VNi in Pm-3m, cubic by HSE → net magnetic moment μ 1.50 μB per atom
La2Cr2O3Te2 in I4/mmm, tetragonal by HSE (remark: not the ground state) → net magnetic moment μ 0.89 μB per atom
MnCo2Ga3 in P4/mmm, tetragonal, -2.4% biaxial strain in the (110) plane by HSE → net magnetic moment μ 0.98 μB per atom
CoMn3B2 in Fmm2 by optB86b-vdW → net magnetic moment μ 0.53 μB per atom
Mn2As in P4/nmm, tetragonal, +3% uniaxial strain along [100], other dimensions held by LDA → net magnetic moment μ 1.84 μB per atom
NiAs-type CrSe in P6_3/mmc, hexagonal by r2SCAN+rVV10 (remark: not the ground state) → net magnetic moment μ 2.00 μB per atom
CuC4N2H4Cl2 in C2/m, monoclinic, at 3 GPa by r2SCAN+D3(BJ) → net magnetic moment μ 0.08 μB per atom
Mn2SnSe4 in Cmmm, orthorhombic, on the lattice of Mn2SnS4 by HSE → net magnetic moment μ 0.00 μB per atom